## YAG (Y3Al5O12) (Ia-3d)
B3LYP results
maximum phonon frequency at Γ with the non-analytical term correction: 857 1/cm

## KAg2SbS3 (P-1, No. 2)
HSEsol results
calculated Eg^dir: 2.54 eV